At the EAM (force field) level, Mg2Pb (space group P-3m1, no. 164) (remark: doubtful: it relaxed to a cell whose proportions differ from the given one's by over 8%) shows a lowest optical-branch frequency at the BZ center (negative for an imaginary mode) of 62.31 1/cm.
At the PET-OMAD-S (machine-learned potential) level, Ge6Sn2Se7Te (space group Pm, no. 6) shows a lowest optical-branch frequency at the BZ center (negative for an imaginary mode) of 51.59 1/cm.
At the GGA-PBEsol level, β-tin Ge (space group I41/amd, no. 141) shows a lowest optical-branch frequency at the BZ center (negative for an imaginary mode) of 70.84 1/cm.
At the AM05 level, MgZnPI (space group P3m1, no. 156) ((0001) in-plane biaxial strain of +1.6%) shows a lowest optical-branch frequency at the BZ center (negative for an imaginary mode) of 54.99 1/cm.
At the PET-MAD-S 1.6+D3(BJ) (machine-learned potential) level, Li2CuSb (space group F-43m, no. 216) ((001) in-plane biaxial strain of +2%) shows a lowest optical-branch frequency at the BZ center (negative for an imaginary mode) of 128.2 1/cm.
At the MACE-MPA-0 (machine-learned potential) level, TaMo2CrN4 (space group P-6m2) shows a lowest optical-branch frequency at the BZ center (negative for an imaginary mode) of 93.29 1/cm.
At the LDA level, a sheet of MoS2 (+1.6% uniaxial strain in its plane, at right angles to a shortest lattice vector, other dimensions held) shows a lowest optical-branch frequency at the BZ center (negative for an imaginary mode) of 285.4 1/cm.
At the SevenNet-0 (machine-learned potential) level, CuScW2O8 (space group P2, no. 3) shows a lowest optical-branch frequency at the BZ center (negative for an imaginary mode) of 73.47 1/cm.